| formula | symmetry | method | bulk modulus B [GPa] |
|---|---|---|---|
| monoclinic Zn4La2Ge2CN | C2/m | PET-OMAD-S (machine-learned potential) | 93 |
| orthorhombic SrSO2 | Aea2 | PBEsol | 59 |
| orthorhombic CaSr2BaS4 | Cmmm | PET-OMat-S (machine-learned potential) | 48 |
| Mn4Co5Cu3Al4 | P-43m | MACE-MPA-0 (machine-learned potential) | 154 |